Calculated properties

- boron diffusion along the [1̄11]-tilt Σ13 (431) symmetric grain boundary in bcc W: r²SCAN (remark: this method missed its lab check) E_m(B_i) along [1̄11] 0.95 eV, E_m(B_i) along [25̄7] 3.20 eV